Computed values

Task: estimate the r2SCAN+rVV10 result for CaY5Te6 (C2/m).
Answer: g(E_F) 0.47 per eV per atom

Q: What does r2SCAN give for Zr2MnFe (P4/mmm)?
A: The g(E_F) is 1.16 per eV per atom.